Simulation summary

## Sn5PTe4 (Imm2)
r²SCAN+rVV10 results
Sn 5s electron count per atom (filled states): 1.8
tin 5s band centre (filled states only, Fermi level at zero): -6.21 eV
Sn 5p electron count per atom (filled states): 2.0
P 3p electron count per atom (filled states): 3.7
phosphorus 3p band centre (filled states only, Fermi level at zero): -2.82 eV
Te 5s electron count per atom (filled states): 1.8

## In16Sn12Bi (Cm)
r2SCAN results
⟨q_Bader⟩(In): 0.13 e
⟨q_Bader⟩(Sn): -0.15 e
⟨q_Bader⟩(Bi): -0.31 e